{"formula": "ZrFeRuSn", "sg": "F-43m", "xc": "r2SCAN+rVV10", "average volume per atom [Å³/atom]": 15.9}
{"formula": "PaMn2", "sg": "Fd-3m", "xc": "r²SCAN", "bandwidth of hyperbolic dispersion [eV]": 0.00, "C* value in CIELAB colour space": 3, "lightness index L*": 84, "redness (a*)": 1, "yellowness (b*)": 3, "smallest principal plasma frequency ħω_p [eV]": 3.07}
{"formula": "ReMnB2", "sg": "Pmc21", "xc": "r2SCAN, from the Fermi surface", "average plasma frequency [eV]": 3.21}
{"formula": "MgS5", "sg": "P42", "xc": "HSE", "E_f [eV per atom]": -0.38}
{"formula": "AgZn2InTe4", "sg": "I-4", "xc": "r2SCAN+rVV10", "density [g/cm3]": 5.86, "energy relative to the most stable decomposition products [meV per atom]": 7, "cohesive energy of the solid [eV per atom]": 2.82}
{"formula": "V2SiO5", "sg": "P-1", "xc": "r2SCAN+U", "E_f [eV per atom]": -2.74}
{"formula": "LiSrS", "sg": "P4/nmm", "xc": "r²SCAN", "smallest principal plasma frequency ħω_p [eV]": 1.14, "plasma frequency anisotropy ω_p,mid/ω_p,max along the principal axes": 1, "solar absorptance α_s (flat surface) [%]": 72, "light transmittance τ_v of a layer of thickness 10 nm under daylight illumination [%]": 72, "−ε′/ε″ (633 nm)": 0.00, "reflectance at 633 nm [%]": 15}
{"formula": "Ti3VRu", "sg": "R3m", "xc": "r²SCAN", "bulk modulus B [GPa]": 155}
{"formula": "layered LiRhO2", "sg": "R-3m", "xc": "HSE", "valence band complexity factor N_v*K* from HSE06": 5.8, "hole mass m_h along the lowest-mass direction with the HSE06 hybrid functional [m_e]": 2.64, "HSE06-calculated hole mass m_h along the highest-mass direction [m_e]": 4.40, "minimum same-k energy spacing between the topmost valence band and the next near the valence band maximum in HSE06 [eV]": 0.66, "assured HSE06 complexity factor for holes": 5.8, "assured DOS mass m_d* for holes from HSE06 [m_e]": 9.86}
{"formula": "RbMn4O8", "sg": "P21/m", "xc": "r²SCAN", "average volume per atom [Å³/atom]": 10.9}
{"formula": "Ca6La6ScGa6Al6Hf6SbO48", "sg": "P1", "xc": "TASK", "excess of the minimum direct energy gap over E_g (DFT, TASK functional) [eV]": 0.05}
{"formula": "gamma-Mg2GeO4", "case": "temperature: 300", "xc": "HSE", "lattice thermal conductivity (LTC) along the highest-LTC direction, HSE06-BTE, 300 K [W/(m·K)]": 31.52, "average lattice thermal conductivity without isotope scattering at 300 K from the Boltzmann transport equation using HSE06 [W/(m·K)]": 32.73, "τ_4ph⁻¹/τ_tot⁻¹ for heat-carrying phonons at T = 300 K (HSE06, Boltzmann equation) [%]": 2.5, "HSE06 BTE mean free path Λ_50 at 50% thermal conductivity accumulation at 300 K [nm]": 115.4, "κ_L along a at 300 K (HSE06, BTE) [W/(m·K)]": 31.52, "lattice contribution to the thermal conductivity along b at 300 K (Boltzmann transport, HSE06 hybrid functional) [W/(m·K)]": 31.52}
{"formula": "Re4Os2Ir", "sg": "P21/m", "xc": "r2SCAN, with independent particles", "Im(ñ) of the film at 365 nm": 4.09, "real part of the film's complex refractive index at 365 nm": 4.24}
{"formula": "Cs4GaAlBi4", "sg": "P21/m", "case": "temperature: 300", "xc": "r²SCAN", "κ_L along the highest-κ direction at 300 K (r2SCAN, BTE) [W/(m·K)]": 0.41, "isotope-pure κ_ph at T = 300 K, averaged over directions (BTE, r2SCAN) [W/(m·K)]": 0.32, "r2SCAN BTE 4ph share of heat-carrying phonon scattering at T = 300 K [%]": 12.9, "phonon mean free path at 50% cumulative lattice thermal conductivity at 300 K (BTE, r2SCAN) [nm]": 19.7, "lattice contribution to the thermal conductivity along a at 300 K (Boltzmann transport, r2SCAN functional) [W/(m·K)]": 0.24, "κ_L along b at 300 K (r2SCAN, phonon BTE) [W/(m·K)]": 0.31}
{"formula": "Sr3LaAl3O9", "sg": "R3c", "xc": "HSE", "calculated VBM–CBM gap [eV]": 5.33}
{"formula": "KGaO2", "sg": "I-42d", "xc": "r²SCAN", "magnetic moment per atom [μB/atom]": 0.00}